Simulation summary

rhombohedral AlF<sub>3</sub>(10-14) grown on orthorhombic ScAlN<sub>2</sub>(110) [wurtzite (10-10)] / r2SCAN+rVV10 / work of separation W<sub>sep</sub> 2.45 J/m² / shortest film–substrate distance 1.78 Å / interface dipole (ID) 5.20 eV
cubic YZn(100) grown on cubic CdTe(110) / r2SCAN+rVV10 (remark: this method failed a lab check: work of separation) / work of separation W<sub>sep</sub> 1.85 J/m²
hexagonal FeSn(0001) grown on tetragonal BaTe<sub>3</sub>(100) / r2SCAN+rVV10 (remark: this method failed a lab check: work of separation) / work of separation W<sub>sep</sub> 1.42 J/m²
Pm-3m YB6(111) on Pm-3m BaMoO3(111) / r2SCAN+rVV10 / work of separation W<sub>sep</sub> 3.00 J/m² / shortest film–substrate distance 2.35 Å / contact potential difference Φ(YB<sub>6</sub>) − Φ(BaMoO<sub>3</sub>) 0.33 eV
tetragonal Ti<sub>5</sub>Si<sub>4</sub>(001) grown on tetragonal Ba<sub>3</sub>In<sub>2</sub>O<sub>6</sub>(001) / r2SCAN+rVV10 (remark: this method failed a lab check: work of separation) / work of separation W<sub>sep</sub> 2.04 J/m²
cubic Co<sub>2</sub>MnSi(111) grown on cubic CoSi<sub>2</sub>(111) / r2SCAN+rVV10 / work of separation W<sub>sep</sub> 6.42 J/m² / shortest film–substrate distance 2.28 Å / contact potential difference Φ(Co<sub>2</sub>MnSi) − Φ(CoSi<sub>2</sub>) -1.67 eV
cubic BeSe(110) grown on cubic CdTe(110) / r2SCAN+rVV10 / work of separation W<sub>sep</sub> 0.20 J/m² / shortest film–substrate distance 2.56 Å / interface dipole (ID) 0.31 eV
orthorhombic Sb<sub>2</sub>Se<sub>3</sub>(100) grown on tetragonal AlInP<sub>2</sub>(100) [zincblende (110)] / r2SCAN+rVV10 / work of separation W<sub>sep</sub> 0.46 J/m² / shortest film–substrate distance 2.52 Å / interface dipole (ID) -0.74 eV
cubic MgAl<sub>2</sub>O<sub>4</sub>(111) grown on hexagonal MoS<sub>2</sub>(0001) / r2SCAN+rVV10 / work of separation W<sub>sep</sub> 0.91 J/m² / shortest film–substrate distance 2.33 Å / interface dipole (ID) -0.90 eV
anti-Ruddlesden–Popper Ca<sub>4</sub>Bi<sub>2</sub>O(001) grown on cubic BeS(110) / r2SCAN+rVV10 / work of separation W<sub>sep</sub> 0.35 J/m² / shortest film–substrate distance 2.88 Å / interface dipole (ID) -0.43 eV
orthorhombic Ca<sub>2</sub>Si(100) grown on cubic GeTe(100) / r2SCAN+rVV10 / work of separation W<sub>sep</sub> 1.15 J/m² / shortest film–substrate distance 2.32 Å / interface dipole (ID) -1.86 eV
monoclinic PbTi<sub>3</sub>O<sub>7</sub>(001) grown on trigonal HfS<sub>2</sub>(0001) / r2SCAN+rVV10 / work of separation W<sub>sep</sub> 0.37 J/m² / shortest film–substrate distance 3.00 Å / interface dipole (ID) 0.72 eV
cubic VN(100) grown on orthorhombic PdSe<sub>2</sub>(001) / r2SCAN+rVV10 (remark: this method failed a lab check: work of separation) / work of separation W<sub>sep</sub> 1.00 J/m²
cubic C(100) grown on cubic RuGe(100) / r2SCAN+rVV10 / work of separation W<sub>sep</sub> 3.67 J/m² / shortest film–substrate distance 1.91 Å / interface dipole (ID) 1.46 eV
α-Ta(100) grown on tetragonal TiAlN<sub>2</sub>(001) [rock salt (100)] / r2SCAN+rVV10 / work of separation W<sub>sep</sub> 3.23 J/m² / shortest film–substrate distance 2.34 Å / contact potential difference Φ(Ta) − Φ(TiAlN<sub>2</sub>) 2.36 eV
tetragonal Ti<sub>5</sub>Si<sub>4</sub>(001) grown on hexagonal WN(10-10) / r2SCAN+rVV10 / work of separation W<sub>sep</sub> 2.69 J/m² / shortest film–substrate distance 1.86 Å / contact potential difference Φ(Ti<sub>5</sub>Si<sub>4</sub>) − Φ(WN) -0.67 eV